a mean-field microkinetic model on rev-vdW-DF2 (worse than guessing on published processes) gives thermal ALD of Mo on Mo(110) from Mo(N(CH3)2)4, then NH3, then H2 (doses: 10 Pa for 2 s then 100 Pa for 10 s then 100 Pa for 10 s, with 5 s purges) (remark: this model missed its lab check; the model has no sink for the precursor's carbon, so any that stays limits growth; saturation is unsure, as dense layers rebuild the surface; no growth of Mo, with solid MoC favoured; that may be false, as this functional puts deposition too far uphill; not yet steady) a net number of Mo atoms deposited per unit area per cycle at 300 °C of 0.00 atoms/nm².